DFT results

Crystal; Functional; Remark; Result
Fm-3m Al(100) on Fm-3m CsF(100); r2SCAN+rVV10 with HSE06 band edges; this method failed a lab check: a barrier's change between two metals on one substrate; "n-SBH 2.63 eV; p-SBH 4.72 eV"
Im-3m Na(110) on R-3m KErTe2(10-11); r2SCAN+rVV10 with HSE06 band edges; "this method failed a lab check: a barrier's change between two metals on one substrate; 4f levels left out"; "n-SBH 0.0573 eV; p-SBH 1.59 eV"
amorphous B2Ca2O5 on 4H-SiC; r2SCAN with hybrid band edges; "a learned potential made the glass; this method failed a lab check: barrier for electrons"; ΔEc (insulator minus the semiconductor) 0.968 eV
monolayer BiOCl on TiS2; r2SCAN+rVV10 with HSE06 band edges; this method failed a lab check: a barrier's change between two contacts, against spectra; "n-SBH 1.26 eV; p-SBH 2.28 eV"
C2/m NbAs2(20-1) on F-43m CdTe(110); r2SCAN+rVV10 with HSE06 band edges; this method failed a lab check: a barrier's change between two metals on one substrate; "n-SBH 0.291 eV; p-SBH 1.00 eV"
Mo(110) coating on Zr-terminated CaZrO3(010); r2SCAN+rVV10 with HSE06 band edges; -; n-SBH 1.71 eV
Au(001) on LaScO3(100) (orthorhombic perovskite structure); r2SCAN+rVV10 with HSE06 band edges; -; n-SBH 2.97 eV
orthorhombic Fe3Al2Si4(010)/tetragonal InGaSb2(112) [zincblende (110)] contact; r2SCAN+rVV10 with HSE06 band edges; this method failed a lab check: a barrier's change between two metals on one substrate; "n-SBH -0.187 eV; p-SBH 0.300 eV"
Fm-3m Al(111) on I4/mmm Li2CN2(101), fit 2; r2SCAN+rVV10 with HSE06 band edges; this method failed a lab check: a barrier's change between two metals on one substrate; "n-SBH 2.01 eV; p-SBH 2.91 eV"
Pnma TiB(001) on P-4m2 CdZnTe2(112) [zincblende (110)]; r2SCAN+rVV10 with HSE06 band edges; this method failed a lab check: a barrier's change between two metals on one substrate; "n-SBH 0.433 eV; p-SBH 1.10 eV"
P63/mmc Ti2AlN(10-10) on P63mc GaN(10-10); r2SCAN+rVV10 with HSE06 band edges; this method failed a lab check: a barrier's change between two metals on one substrate; "n-SBH 1.02 eV; p-SBH 2.18 eV"
RuAl/GaAs(001) Schottky contact; r2SCAN with HSE06 band edges; "this method failed a lab check: a barrier's change between two contacts on one III–V crystal; this method failed a lab check: a barrier's change between two nitrides or other such compounds on Si or Ge"; "n-SBH 0.826 eV; p-SBH 0.399 eV"
NiSi/ZnSe(001) Schottky contact; r2SCAN with HSE06 band edges; "this method failed a lab check: a barrier's change between two contacts on one III–V crystal; this method failed a lab check: a barrier's change between two nitrides or other such compounds on Si or Ge"; "n-SBH 0.678 eV; p-SBH 1.61 eV"
monolayer InSe on RuAl(110); r2SCAN+rVV10 with HSE06 band edges; "the sheet didn't stay whole; this method failed a lab check: a barrier's change between two contacts, against spectra"; "n-SBH 0.963 eV; p-SBH 1.45 eV"
Pt(001) coating on ZnTiO3(0001); r2SCAN+rVV10 with HSE06 band edges; -; n-SBH 2.69 eV
Ti/BP(110) Schottky contact; r2SCAN with HSE06 band edges; "this method failed a lab check: a barrier's change between two contacts on one III–V crystal; this method failed a lab check: a barrier's change between two nitrides or other such compounds on Si or Ge"; "n-SBH 0.889 eV; p-SBH 1.06 eV"
Sc(0001) coating on NaF(110); r2SCAN+rVV10 with HSE06 band edges; -; n-SBH 1.23 eV
MAX-phase Ti2AlN(0001)/monoclinic SrGa4O7(110) contact; r2SCAN+rVV10 with HSE06 band edges; this method failed a lab check: a barrier's change between two metals on one substrate; "n-SBH 0.111 eV; p-SBH 4.26 eV"
fcc Al(110)/hexagonal CaIn2P2(0001) contact, fit 2; r2SCAN+rVV10 with HSE06 band edges; this method failed a lab check: a barrier's change between two metals on one substrate; "n-SBH 1.09 eV; p-SBH 0.0504 eV"
tetragonal TaTe4(100)/rock-salt MgO(100) contact; r2SCAN+rVV10 with HSE06 band edges; this method failed a lab check: a barrier's change between two metals on one substrate; "n-SBH 5.19 eV; p-SBH 1.50 eV"
tetragonal Mo3B2(110)/cubic CdSe(110) contact, fit 2; r2SCAN+rVV10 with HSE06 band edges; this method failed a lab check: a barrier's change between two metals on one substrate; "n-SBH 0.285 eV; p-SBH 1.11 eV"
Pm-3m SmRh(110) on F-43m GaAs(110); r2SCAN+rVV10 with HSE06 band edges; "this method failed a lab check: a barrier's change between two metals on one substrate; 4f levels left out"; "n-SBH 0.557 eV; p-SBH 0.749 eV"
orthorhombic MoP2(010)/tetragonal ZnF2(110) contact; r2SCAN+rVV10 with HSE06 band edges; this method failed a lab check: a barrier's change between two metals on one substrate; "n-SBH 1.61 eV; p-SBH 4.55 eV"
C15 YPt2(100)/monoclinic Y2MoO6(010) contact, fit 3; r2SCAN+rVV10 with HSE06 band edges; this method failed a lab check: a barrier's change between two metals on one substrate; "n-SBH 0.394 eV; p-SBH 2.94 eV"
W(110) coating on SrHfO3(001); r2SCAN+rVV10 with HSE06 band edges; -; n-SBH 1.63 eV
fcc Ag(110)/orthorhombic HfGeTe4(010) contact; r2SCAN+rVV10 with HSE06 band edges; this method failed a lab check: a barrier's change between two metals on one substrate; "n-SBH 0.624 eV; p-SBH 0.0282 eV"
cubic LaTe(100)/cubic CeO2(111) contact; r2SCAN+rVV10 with HSE06 band edges; this method failed a lab check: a barrier's change between two metals on one substrate; "n-SBH 0.705 eV; p-SBH 2.77 eV"
cubic LaSn3(110)/tetragonal BaSrTi2O6(100) [perovskite (110)] contact; r2SCAN+rVV10 with HSE06 band edges; this method failed a lab check: a barrier's change between two metals on one substrate; "n-SBH 0.0770 eV; p-SBH 3.23 eV"
Cu3Au(111) coating on Li2CO3(001); r2SCAN+rVV10 with HSE06 band edges; -; n-SBH 4.07 eV
Ti/SiGe(110) Schottky contact; r2SCAN with HSE06 band edges; -; "n-SBH 0.601 eV; p-SBH 0.433 eV"
Fm-3m NbN(100) on P-3m1 BaMg2P2(0001); r2SCAN+rVV10 with HSE06 band edges; this method failed a lab check: a barrier's change between two metals on one substrate; "n-SBH 0.112 eV; p-SBH 1.64 eV"
ML HfS2 on an As(0001) electrode; r2SCAN+rVV10 with HSE06 band edges; this method failed a lab check: a barrier's change between two contacts, against spectra; "n-SBH 0.241 eV; p-SBH 1.81 eV"